Formula, Space group, Functional, Remark, Energy relative to the rock-salt phase [meV per atom]
BiTe (bismuth telluride), "P63/mmc, No. 194", r²SCAN+D3(BJ), doubtful: it includes the strain energy of another functional's geometry, 56.27